Computed values

- Ca₂InN (#63): HSE06+SOC S_undoped(300 K) with DOS scattering -5 μV K⁻¹
- orthorhombic Sr2Si (Pnma): r2SCAN+SOC (remark: The undoped crystal's own electrons and holes change the coefficient by 10 μV/K or more up to 10¹⁸ per cm³ at 600 K and up to 10¹⁹ at 900 K, and the second set's often at heavier doping and lower temperature too. Those values, of which some even have their sign reversed, hang on the gap, and on giving electrons and holes the same relaxation time. r2SCAN usually makes a gap too narrow) S_undoped(300 K) with DOS scattering -964 μV K⁻¹
- Mg₂Al₂Te₂Se₃ (#164): r2SCAN+SOC S_undoped(900 K) with DOS scattering -961 μV K⁻¹
- MoNiP₂ (#194): HSE06+SOC S_undoped(300 K) with DOS scattering 9 μV K⁻¹
- 4H-Ge: HSE06+SOC S_undoped(300 K) with DOS scattering -588 μV K⁻¹, S_undoped(600 K) with DOS scattering -366 μV K⁻¹, S_undoped(900 K) with DOS scattering -217 μV K⁻¹
- Hf₃Ir₅B₂ (#127): HSE06+SOC S_undoped(300 K) with DOS scattering 0 μV K⁻¹, S_undoped(600 K) with DOS scattering 0 μV K⁻¹, S_undoped(900 K) with DOS scattering -1 μV K⁻¹
- ScB₂C₂ (#55): r2SCAN+SOC (remark: The undoped crystal's own electrons and holes change the coefficient by 10 μV/K or more up to 10²¹ per cm³ at 300 K, up to 10²¹ at 600 K and up to 10²¹ at 900 K, and the second set's often at heavier doping and lower temperature too. Those values, of which some even have their sign reversed, hang on the overlap, and on giving electrons and holes the same relaxation time. r2SCAN can close a real gap) S_undoped(900 K) with DOS scattering 4 μV K⁻¹
- ZrCuSiP (#129): r2SCAN+SOC (remark: The undoped crystal's own electrons and holes change the coefficient by 10 μV/K or more up to 10²¹ per cm³ at 300 K, up to 10²¹ at 600 K and up to 10²¹ at 900 K, and the second set's often at heavier doping and lower temperature too. Those values, of which some even have their sign reversed, hang on the overlap, and on giving electrons and holes the same relaxation time. r2SCAN can close a real gap. HSE06 gives these bands no gap) S_undoped(300 K) with DOS scattering 3 μV K⁻¹, S_undoped(600 K) with DOS scattering 5 μV K⁻¹, S_undoped(900 K) with DOS scattering 5 μV K⁻¹
- D024 HfPt3 (P63/mmc): r2SCAN+SOC (remark: The undoped crystal's own electrons and holes change the coefficient by 10 μV/K or more up to 10²⁰ per cm³ at 300 K, up to 10²¹ at 600 K and up to 10²¹ at 900 K, and the second set's often at heavier doping and lower temperature too. Those values, of which some even have their sign reversed, hang on the overlap, and on giving electrons and holes the same relaxation time) S_undoped(300 K) with DOS scattering 6 μV K⁻¹, S_undoped(600 K) with DOS scattering 0 μV K⁻¹, S_undoped(900 K) with DOS scattering -6 μV K⁻¹
- Nb₄AlC₃ MAX phase: HSE06+SOC S_undoped(300 K) with DOS scattering 1 μV K⁻¹, S_undoped(600 K) with DOS scattering -2 μV K⁻¹, S_undoped(900 K) with DOS scattering -8 μV K⁻¹
- AgCu₂SbS₄ (#121): HSE06+SOC S_undoped(600 K) with DOS scattering -608 μV K⁻¹, S_undoped(900 K) with DOS scattering -402 μV K⁻¹
- Sr₂MgSbAs (#36): HSE06+SOC S_undoped(600 K) with DOS scattering -719 μV K⁻¹